Calculated properties

missing O atom near the interface of amorphous SiO2 with amorphous InGaZnO4, atomistic model 2, at a depth of 2.1 Å in amorphous InGaZnO4 from interface 2 by HISS (remark: one site in one model; one charge is only metastable; a lower structure may be missing; the same calculation in HSE06 missed its lab check) -> +2/+1 CTL referenced to the VBM of amorphous InGaZnO4 5.13 eV
H_i point defect near the interface of a-Al2O3 on a-InGaZnO4, host a-Al2O3, depth from interface 2: 0.1 Å, bonded neighbors: 1 O at q = +1, 1 Ga at q = -1 by HISS (remark: one site in one model; one charge is only metastable; its depth differs with its charge; the same calculation in HSE06 missed its lab check) -> +1/-1 CTL referenced to the VBM of amorphous InGaZnO4 4.57 eV